CCSD(T)//ωB97X-D3(BJ) run on gas-phase dissociative ionization BF3(thf) + e⁻ → BF3 + C4H8O⁺ + 2 e⁻, thf: tetrahydrofuran (remark: not checked against measurements) finished: thermochemical threshold energy at 0 K = 10.14 eV
r²SCAN+rVV10//rev-vdW-DF2 run on reaction Ir(C2H4)2(acac)* → Ir(C2H4)2* + acac* on Ir(111) precovered with 7.4 Si per nm², 1.61 nm² cell, acac: acetylacetonate (remark: the same calculation in rev-vdW-DF2 missed its lab check on clean surfaces' barriers) finished: activation barrier from the adsorbed reactant = 0.32 eV, energy of the transition state relative to the gas-phase reactant = -3.56 eV
PBEsol run on diffusion of the Si vacancy along the (114)[1-10] symmetric tilt grain boundary in C11b MoSi2 (remark: not checked against measurements) finished: segregation energy from the same defect in bulk MoSi2 (negative if bound) = -2.13 eV
HSE06 on r²SCAN+rVV10 geometries run on polar orthorhombic (Pca21) ZrO2 with Sr on 6.25% of the cation sites and Mo on 6.25% of the cation sites, stress-free, one quasi-random Zr28Sr2Mo2O64 cell, uniform polarization reversal with the polar and spacer layers swapping roles finished: theoretical band gap (at the transition state) = 3.3 eV
PBEsol run on 2×1 Si0.25Ge0.75(001) with an adlayer of hydrogen everywhere but the reacting site, band of the rock of BH2 bonded to two Si (mixed with the twist of BH2 bonded to two Si; one mode per cell) at the reacting site after the step B2H6(g) → BH3* + BH3(g) (at the two atoms of one dimer (bare Si and bare Si)), lateral cell size 2.5 nm² (remark: not checked against measurements; the product may have lower forms; rough, from few k-points) finished: infrared intensity (per cell, summed over both in-plane directions) = 160 km/mol
r2SCAN run on amorphous Ga-Zn oxide (Ga:Zn = 5:1), Ga atom (with a share of the trapped electrons; neighbours O at 1.89, 1.94 and 1.95 Å; nearest metal Ga at 2.49 Å; 2.39 Å from the defect) at interstitial H (charge -1; as a hydroxyl; nearest metals Ga at 2.4 Å, Ga at 2.5 Å, Ga at 2.6 Å, Ga at 2.6 Å and Ga at 2.9 Å) (remark: a learned potential made the glass; metals trap two of the electrons; includes a lasting rearrangement of the glass) finished: gain of s electrons in the atom's sphere (relative to the same atom without the defect) = 0.12
LDA run on wz-GaN:Sr,Zr with 12.5% Sr and 12.5% Zr as percentages of all cation sites, zero stress, one Ga36Sr6Zr6N48 SQS supercell, coherent switching path through the planar layered-hexagonal structure (remark: not checked against measurements) finished: switching barrier = 308.8 meV per formula unit, energy of the reversed state relative to the start, with the dopants left in place = -5.3 meV per formula unit, spontaneous polarization (half the charge switched along c) = 119.9 μC/cm²
rev-vdW-DF2 with spin-orbit coupling run on parallel-aligned GaSe homobilayer with AbbA-BccB stacking order, compressive normal stress of 8 GPa across the layers, letters run bottom to top, capital letters denote anions (remark: not checked against measurements) finished: valence band maximum relative to the vacuum above (at 0.18 of the way from Γ to K) = -5.294 eV, share of the valence band maximum on layer 1 from the bottom = 49 %, share of the valence band maximum on layer 2 from the bottom = 51 %, conduction band minimum relative to the vacuum above (at Γ) = -4.331 eV, share of the conduction band minimum on layer 1 from the bottom = 46 %, share of the conduction band minimum on layer 2 from the bottom = 54 %